Simulation summary

crystal	symmetry	method	remark	E_mix (ref. Na3LiBr4 and Na3LiCl4, both P-43m) [meV/atom]
Na3LiBr2Cl2	Cmm2	AM05	doubtful: it includes the strain energy of another functional's geometry	2.778